Simulation summary

| Compound | Symmetry | Theory | ΔEf [eV/atom] |
|---|---|---|---|
| MgLaAuAl | F-43m | DFT-PBE | -0.49 |
| monoclinic ordered Cd0.6Zn0.3Hg0.1Se0.2Te0.8 | C2, monoclinic | SevenNet-0 (machine-learned potential) | -0.48 |